HSE06 on r²SCAN geometries run on non-crystalline InGaZnO4, Zn atom (bonded to 4 O; 2.78 Å from the defect) at an O vacancy (charge 0; the missing O was bonded to 2 In and 2 Zn; nearest metals In at 1.4 Å, Zn at 1.8 Å, In at 2.4 Å, Zn at 2.8 Å and In at 3.8 Å) (remark: such values missed their lab check; a learned potential made the glass) finished: C_Q(⁶⁷Zn) = 29.4 MHz